compound & system & functional & remark & C_Q(¹⁷O) [MHz] \\
\hline
amorphous InGaZnO$_4$ with a low mass density of 5.24 g cm⁻³ & O atom (bonded to 1 In, 1 Ga and 1 Zn; 1.95 Å from the defect) at interstitial H (charge -1; as a hydroxyl; nearest metals In at 2.4 Å, In at 2.5 Å, Zn at 2.6 Å, Zn at 2.8 Å and Ga at 3.1 Å) & LAK on r2SCAN geometries & such values missed their lab check; a learned potential made the glass; metals trap two of the electrons, and in HSE06 such forms are almost never as stable as charge +1; includes a lasting rearrangement of the glass & 4.48 \\